LaSi<sub>2</sub>Zn<sub>2</sub> (space group P4/mmm) by SCAN+rVV10 => electronic density of states near the Fermi level (within about 0.2 eV) 0.295 states/eV per atom
Ag<sub>2</sub>In<sub>4</sub>Y (space group P4/mmm) by WC => electronic density of states near the Fermi level (within about 0.2 eV) 0.411 states/eV per atom
CLaSi<sub>2</sub>W<sub>2</sub> (space group P4/mmm) by PBEsol+SOC => electronic density of states near the Fermi level (within about 0.2 eV) 0.427 states/eV per atom
AgAlTe<sub>2</sub> (space group Pmn2<sub>1</sub>), -1.6% (100) biaxial strain by rev-vdW-DF2 => electronic density of states near the Fermi level (within about 0.2 eV) 0.040 states/eV per atom, ΔE vs. the undeformed cell 3.134 meV per atom, direction-averaged in-plane stress σ<sub>ip</sub> (positive for tension) -0.943 GPa
F<sub>2</sub>Rb (space group I4/mmm), uniaxial strain ∥ [100]: +3%, transverse dimensions constant by r2SCAN+D4 => electronic density of states near the Fermi level (within about 0.2 eV) 1.370 states/eV per atom, average electron speed at the Fermi level 1.263 10⁵ m/s, ΔE vs. the undeformed cell 2.007 meV per atom, tension-positive uniaxial stress 1.140 GPa
ordered ScSi<sub>0.5</sub>Ge<sub>0.5</sub> (space group Amm2) by MS2 => electronic density of states near the Fermi level (within about 0.2 eV) 0.475 states/eV per atom, average electron speed at the Fermi level 4.732 10⁵ m/s
AsIn (space group I4/m) by HISS (remark: doubtful) => electronic density of states near the Fermi level (within about 0.2 eV) 0.390 states/eV per atom
AuCuAg (space group P3m1) by PBEsol => electronic density of states near the Fermi level (within about 0.2 eV) 0.278 states/eV per atom, c<sub>11</sub> 219.5 GPa, c<sub>12</sub> 123.0 GPa, c<sub>13</sub> 94.98 GPa, c<sub>33</sub> 251.3 GPa, c<sub>44</sub> 27.04 GPa
Sr2CuGa3 (space group P-6m2) by LDA (remark: doubtful: it relaxed to a cell whose proportions differ from the given one's by over 8%) => electronic density of states near the Fermi level (within about 0.2 eV) 0.707 states/eV per atom
Hf<sub>2</sub>S (space group P6<sub>3</sub>/mmc), +2.4% (10-10) biaxial strain by PBEsol (remark: doubtful) => electronic density of states near the Fermi level (within about 0.2 eV) 0.533 states/eV per atom
CaCu<sub>2</sub>P (space group I-4m2) by rev-vdW-DF2 => electronic density of states near the Fermi level (within about 0.2 eV) 0.501 states/eV per atom, average electron speed at the Fermi level 3.840 10⁵ m/s
GeRu<sub>4</sub>SnZn<sub>2</sub> (space group P4/mmm), at the lattice parameters of Ru<sub>4</sub>Zn<sub>2</sub>GaGe by r2SCAN+D3(BJ)-ATM => electronic density of states near the Fermi level (within about 0.2 eV) 0.888 states/eV per atom
BaPd2Sn2 (space group C2/m), +2.4% uniaxial strain along [100], other dimensions held by r2SCAN+SOC => electronic density of states near the Fermi level (within about 0.2 eV) 0.517 states/eV per atom
RuSi (space group Pnma), on the lattice of PtSi by r²SCAN => electronic density of states near the Fermi level (within about 0.2 eV) 0.848 states/eV per atom
Ni3Sn4 (space group C2/m), +3.6% shear strain between [010] and [100] by HSE06 => electronic density of states near the Fermi level (within about 0.2 eV) 0.294 states/eV per atom, ΔE vs. the undeformed cell 3.734 meV per atom, shearing stress (τ) 1.944 GPa
SnMoTe4 (space group Cm) by HSE06 => electronic density of states near the Fermi level (within about 0.2 eV) 0.409 states/eV per atom